Calculations on a C atom (in C6H6N; bonded to H and 2 C; one of 5 alike) of the adsorbed product of the step OH* + aniline → NHPh* + H2O on monoclinic HfO2(-111) hydroxylated to 2.3 bridged and 2.3 terminal OH groups/nm² (θ = 0.76 nm⁻²) with r2SCAN ΔSCF on r2SCAN+rVV10 geometries (remark: not checked against measurements; the product may have lower forms) yield a core-level C 1s binding-energy shift (relative to C bonded to H and 2 C in gaseous aniline, 1.39 and 1.40 Å from its heavy neighbours) of -0.63 eV, an initial-state part of the C 1s shift (relative to C bonded to H and 2 C in gaseous aniline, 1.39 and 1.40 Å from its heavy neighbours) of 0.61 eV and a final-state (screening) part of the C 1s shift (relative to C bonded to H and 2 C in gaseous aniline, 1.39 and 1.40 Å from its heavy neighbours) of -1.24 eV.